DFT results

Calculations on SnPb3SSe2Te [Fmmm] with PET-OMat-S (machine-learned potential) yield an E_form of -0.5 eV/atom.
Calculations on bismuth ruthenium iron oxide (Bi2RuFeO6) [R3, No. 146] with DFT-LDA (remark: doubtful: it includes the strain energy of another functional's geometry) yield an E_form of -1.4 eV/atom.
With GGA-PBE, we obtain for Hf5Si3 [P63/mcm] an E_form of -0.7 eV/atom. Experiment gives Hf5Si3 (P63/mcm) a formation enthalpy of -559 kJ/mol, or -0.724 eV/atom (298 K).
With DFT-LDA, we obtain for titanium cobalt germanide (TiCoGe) [P-62m, No. 189] (remark: doubtful: it includes the strain energy of another functional's geometry) an E_form of -0.7 eV/atom.
With GGA-PBE, we obtain for barium scandium niobium oxide (Ba2ScNbO6) [P4/mmm, No. 123] an E_form of -3.1 eV/atom.
With PBE+D3(BJ), we obtain for the Ga-Al-Bi compound Ga2AlBi3 [P6_3mc, No. 186] an E_form of 0.1 eV/atom.
With SevenNet-0+D3(BJ) (machine-learned potential), we obtain for Sc6YN7 [Immm] an E_form of -2.1 eV/atom.
With r²SCAN, we obtain for strontium titanium molybdenum oxide (Sr2TiMoO6) [I4/m, No. 87] (remark: doubtful) an E_form of -3.0 eV/atom.
With GGA-PBE, we obtain for rhodium vanadium germanide (Rh4V3Ge6) [I4/mmm, No. 139] an E_form of -0.1 eV/atom.
With PW91, we obtain for SrCaHfSnO6 [F-43m, No. 216] (remark: doubtful: it includes the strain energy of another functional's geometry) an E_form of -2.8 eV/atom.
Calculations on the Fe-Co-Ni compound FeCoNi [I4mm, No. 107] with DFT-LDA (remark: doubtful: it includes the strain energy of another functional's geometry) yield an E_form of 0.0 eV/atom.
With PBE+D3(BJ), we obtain for In3Ga5TeSe7 [Cm, No. 8] an E_form of -0.5 eV/atom.
Calculations on SnSiO4 [C2, No. 5] with GGA-PBE yield an E_form of -2.0 eV/atom.
Calculations on ZrSi2O6 [C2] with GGA-PBEsol (remark: doubtful: it includes the strain energy of another functional's geometry) yield an E_form of -2.9 eV/atom.
Calculations on PbSi3CGe3 [R3m, No. 160] with r²SCAN yield an E_form of 0.4 eV/atom.
With BLYP, we obtain for Ca3SiSe [P3m1] an E_form of -0.9 eV/atom.
Calculations on TiVCN [R3m] with PET-OMat-S (machine-learned potential) yield an E_form of -1.1 eV/atom.
Calculations on HfVMo2N4 [Pmm2] with WC (remark: doubtful: it includes the strain energy of another functional's geometry) yield an E_form of -1.0 eV/atom.
With AM05, we obtain for the Ni-In-Al compound Ni2In3Al [Cmmm, No. 65] an E_form of -0.1 eV/atom.
With PET-OMAD-S (machine-learned potential), we obtain for hafnium zirconium nitride (Hf2Zr3N5) [R-3m, No. 166] an E_form of -2.0 eV/atom.
With PBEsol+D3(BJ), we obtain for ZnSiPSb [R3m, No. 160] (remark: doubtful: it includes the strain energy of another functional's geometry) an E_form of 0.2 eV/atom.
Calculations on orthorhombic PdSi with SevenNet-l3i5 (machine-learned potential) yield an E_form of -0.5 eV/atom. Measurements on it find a formation enthalpy of -54 kJ/mol.
With GGA-PBEsol, we obtain for tantalum vanadium molybdenum oxide (TaVMoO8) [Cm, No. 8] an E_form of -2.4 eV/atom.
With SevenNet-l3i5 (machine-learned potential), we obtain for HfZr2TaMo2 [Imm2] an E_form of 0.1 eV/atom.
Calculations on rock-salt TaC [Fm-3m] with GGA-PBEsol yield an E_form of -0.7 eV/atom. Experimentally, it has a formation enthalpy of -144 kJ/mol.
Calculations on D022 MoAl3 with GGA-PBEsol yield an E_form of -0.3 eV/atom.
With SCAN, we obtain for the Au-Ag compound AuAg [R-3m, No. 166] (R-3m starting geometry) (remark: doubtful: it includes the strain energy of another functional's geometry) an E_form of 0.0 eV/atom. Experiment gives Ag0.5Au0.5 (alloy, Fm-3m) a formation enthalpy of -0.95 kcal/mol (solid solution).
With r2SCAN+rVV10, we obtain for Pt2GeSi [P2_1/m, No. 11] (remark: doubtful: it includes the strain energy of another functional's geometry) an E_form of -0.6 eV/atom.
With GGA-PBEsol, we obtain for Zn3BiPAs2 [P-6m2, No. 187] an E_form of 0.2 eV/atom.
Calculations on gallium aluminum oxide (GaAlO3) [R-3, No. 148] with r2SCAN+D4 yield an E_form of -2.7 eV/atom.
Calculations on ZnCdCuO3 [P4mm] with DFT-LDA (remark: doubtful: it includes the strain energy of another functional's geometry) yield an E_form of -0.8 eV/atom.
With MACE-MPA-0 (machine-learned potential), we obtain for In3B3N4P2 [P3m1, No. 156] (remark: doubtful: it includes the strain energy of another functional's geometry) an E_form of 0.5 eV/atom.